Simulation summary

Crystal  Symmetry  Method  Result
lithium hexafluorotantalate  R3̄, #148  r²SCAN+rVV10  calculated density 5.08 g/cm^3; energy relative to the most stable decomposition products -70 meV per atom; E_coh 5.42 eV/atom
Pb₄SnTeS₄  R3m, #160  DFT (r2SCAN)  calculated density 7.21 g/cm^3; energy relative to the most stable decomposition products 30 meV per atom; E_coh 3.43 eV/atom
BiSnO₂Cl  Cmcm, #63  r²SCAN+rVV10  calculated density 7.28 g/cm^3; E_coh 4.05 eV/atom
PrMgSn  Pnma, #62  DFT (r2SCAN)  calculated density 5.73 g/cm^3; energy relative to the most stable decomposition products 21 meV per atom; D(E_F) 0.46 per eV per atom